Calculated properties

Task: estimate the SevenNet-l3i5 (machine-learned potential) result for the neutral V_N defect (site 2 of 2) in In3NP2 (#156) (36-atom cell, from the pure elements).
Answer: formation energy 0.11 eV

Q: What does HSE06 give for the neutral V_K defect (site 1 of 3) in BiK3O4 (#2) (32-atom cell, from the pure elements)?
A: The formation energy is 3.89 eV.

Q: What does r2SCAN give for the neutral Cu_V defect (site 3 of 5) in CuV12Ge3 (#47) (32-atom cell, from the pure elements)?
A: The formation energy is 0.58 eV.

Q: What does r2SCAN+rVV10 give for the neutral V_Pb defect (site 1 of 3) in ordered PbS0.8Te0.2 (#71) (30-atom cell, from the pure elements)?
A: The formation energy is 2.16 eV.

Task: estimate the PBEsol result for the neutral V_Al defect in AlAu2Mn (#194) (32-atom cell, from the pure elements) (remark: doubtful).
Answer: formation energy 1.76 eV

Q: What does PET-MAD-S 1.6 (machine-learned potential) give for the neutral V_B defect in Pd7B3 (#186) (40-atom cell, Pd-rich)?
A: The formation energy is -0.20 eV.

Task: estimate the MS-PBEl result for the neutral Mg_Zr defect in AgPdZrMg (#216) (32-atom cell, from the pure elements) (remark: doubtful: it includes the strain energy of another functional's geometry).
Answer: formation energy 0.05 eV

Task: estimate the r2SCAN result for a neutral Ta vacancy in Ti8Ta2C5 (P-1) (30-atom cell, from the pure elements).
Answer: formation energy 3.98 eV

Q: What does r2SCAN give for the neutral v_Co defect in PdPtCoV (#119) (32-atom cell, from the pure elements) (remark: doubtful)?
A: The formation energy is 1.42 eV.

Task: estimate the r2SCAN result for the neutral V_Al defect in Al2AsBi (#122) (32-atom cell, from the pure elements).
Answer: formation energy 2.71 eV

Task: estimate the vdW-DF-cx result for the neutral V_Hf defect in Sn2HfSiO8 (#119) (48-atom cell, from the pure elements) (remark: doubtful: it includes the strain energy of another functional's geometry).
Answer: formation energy 16.72 eV

Task: estimate the r2SCAN+SOC result for a neutral Li interstitial in SnSi5 (Cmc21) (36-atom cell, Sn-rich) (remark: doubtful: it includes the strain energy of another functional's geometry).
Answer: formation energy -0.11 eV

Q: What does r2SCAN+rVV10 give for the neutral V_Mn defect (site 1 of 2) in cubic manganese(III) oxide (40-atom cell, O-rich)?
A: The formation energy is -1.50 eV.

Q: What does TM give for the neutral V_Al defect (site 6 of 6) in Al3NP2 (#156) (48-atom cell, from the pure elements) (remark: doubtful: it includes the strain energy of another functional's geometry)?
A: The formation energy is 4.87 eV.

Q: What does r2SCAN give for the neutral H_i defect in HfCaLi2F8 (#82) (24-atom cell, from the pure elements)?
A: The formation energy is 2.73 eV.

Task: estimate the MS1 result for the neutral H_i defect in ZrHf3Se6Te2 (#10) (24-atom cell, from the pure elements) (remark: doubtful: it includes the strain energy of another functional's geometry).
Answer: formation energy 0.85 eV